DFT results

1. surface reaction SiH₃CH₃_ad → SiH₂CH₃_ad + H_ad on Si-terminated TaSi₂(101̄2) in the presence of 6.5 coadsorbed I per nm², 1.53 nm² of surface per periodic cell: rev-vdW-DF2 (remark: this method missed its lab check on clean surfaces' barriers; the surface itself rearranges; an adsorbed state may be short-lived; the barrier may be far too high, as the path may not begin at the reactant's lowest pose; the layer rearranges into a higher form than its reference, and a lower one may exist; the search may have missed a lower arrangement of the layer; the barrier may be far too high, as the top wasn't joined to the reactant; getting through the layer probably has a higher barrier; no saddle, as the path falls straight to the products) peak energy of the proposed reaction pathway with respect to the adsorbed reactant 1.15 eV
2. loss of cyclo[CCH₂CH₂CHCHCH₂CH₂CH] from adsorbed Ir(cyclo[CCH₂CH₂CHCHCH₂CH₂CH]), leaving adsorbed Ir and adsorbed cyclo[CCH₂CH₂CHCHCH₂CH₂CH], on iridium(211) covered beforehand with 3.7 O per nm², 1.09 nm² of surface per periodic cell: r2SCAN+rVV10//rev-vdW-DF2 (remark: the same calculation in rev-vdW-DF2 missed its lab check on clean surfaces' barriers; no saddle, and the path may rise further) peak energy of the proposed reaction pathway with respect to the adsorbed reactant 2.66 eV, height of the proposed path's energy maximum above the individually adsorbed products 1.75 eV